Simulation summary

A hafnium atom occupying an aluminum lattice site in Al₂SbAs (No. 115) (alloy with ordered site occupancies) was studied in DD-RSH-CAM, where its minimum Hf–As interatomic distance in charge state +1 equals 2.61 Å, its displacement of Hf from the lattice site in charge state +1 equals 0.13 Å, its minimum Hf–As interatomic distance in charge state 0 equals 2.61 Å and its displacement of Hf from the lattice site in charge state 0 equals 0.32 Å.